Simulation summary

crystal, system, functional, Si–O interatomic distance for the new bond in the product structure [Å], H–O interatomic distance for the new bond in the product structure [Å]
(101) surface of α-cristobalite SiO2 with 4.9 Q³ silanols per nm², "reaction O-SiCl3* + H2O2 → O-SiCl2(OOH)* + HCl (co-reactant's ligand exchange; following O-H* + SiCl4 → O-SiCl3* + HCl; the grafted Si is bonded to one O of the surface), simulation box cross-sectional area: 1.63 nm2", r²SCAN+rVV10, 1.66, 0.96